SiO₂(100) [P4₁2₁2]/CaSe(100) heterostructure
functional: r2SCAN+rVV10 with HSE06 band edges
valence offset (film less substrate): -3.88 eV
conduction offset (film less substrate): 0.83 eV

LaTaO₄(100)/Bi₂MoO₆(100) heterostructure
functional: r2SCAN+rVV10 with HSE06 band edges
valence offset (film less substrate): 0.12 eV
conduction offset (film less substrate): 2.07 eV

I-42d ZnSnAs2(100) on I-42d MgGeAs2(001)
functional: r2SCAN+rVV10 with dielectric-dependent hybrid r2SCAN band edges
remark: not checked against measurements
valence offset (film less substrate): 0.39 eV
conduction offset (film less substrate): -0.67 eV

CaGeN₂(101)/BaCO₃(100) heterostructure
functional: r2SCAN+rVV10 with HSE06 band edges
valence offset (film less substrate): 1.97 eV
conduction offset (film less substrate): -0.28 eV

GeSb₂Te₄(0001)/Ta₂O₅(100) heterostructure
functional: r2SCAN+rVV10 with HSE06 band edges
valence offset (film less substrate): 4.25 eV

GaP(110)/SrBi₂O₄(100) heterostructure
functional: r2SCAN+rVV10 with HSE06 band edges
valence offset (film less substrate): 1.11 eV
conduction offset (film less substrate): -0.21 eV

R-3m BaGeF6(01-12) on Pnma P2O5(100)
functional: r2SCAN+rVV10 with HSE06 band edges
valence offset (film less substrate): 0.22 eV
conduction offset (film less substrate): 1.17 eV

InGaN₂(100) [wurtzite (11-20)]/LaSF(001) heterostructure
functional: r2SCAN+rVV10 with HSE06 band edges
valence offset (film less substrate): 0.40 eV
conduction offset (film less substrate): -0.36 eV